DFT results

| formula | system | method | remark | result |
|---|---|---|---|---|
| bare Ru(0001) | reaction Ru(dmbd)(CO)3 → Ru(dmbd)(CO)2* + CO* (dissociative adsorption; dmbd = 2,3-dimethylbutadiene), 1.01 nm² cell | rev-vdW-DF2//r²SCAN+rVV10 | not checked against measurements | pre-reaction adsorption energy, negative when bound -3.40 eV; overall reaction energy, from the separated reactants to the product -3.38 eV; best-site reaction energy, separated reactants to product (best of the sites found) -4.12 eV |
| gaseous ReI5⁺ | quartet, rearranged, cation of: rhenium pentaiodide | PBE0-D3(BJ)//ωB97X-D3(BJ) | the doublet is spin-contaminated, so the true gap may differ much; a ground state's spin is unsure | electronic spin-state splitting E_doublet − E_quartet 0.00 eV |